At the r2SCAN+rVV10 level, a freestanding (011)-oriented HfO₂ thin film 8 cation layers thick, cut from the ferroelectric orthorhombic Pca2_1 phase (polar direction [001], 1×2 periodicity, adsorbed F⁻ (positive face) and F substituting for lattice O (negative face), each at 1 per 74 Å² cell) (remark: not checked against measurements; includes the effect of the field from its faces' net charge; the bare film is only metastable) shows an energy change from the bare film (per pair of charges put on the faces, taking up HF and giving off H2O, negative if favorable) of -4.690 eV.

At the PBEsol on r2SCAN+rVV10 geometries level, a freestanding (001)-oriented ZrO₂ thin film 3 cation layers thick, cut from the ferroelectric orthorhombic Pca2_1 phase (polar axis [001], coverage of 2 H₂O per 27 Å² on each face, with 1 H⁺ per 27 Å² shifted from the positive face to the negative face) (remark: not checked against measurements; the bare film is only metastable) shows an energy change from the bare film (per cell, taking up H2O, negative if favorable) of -7.846 eV.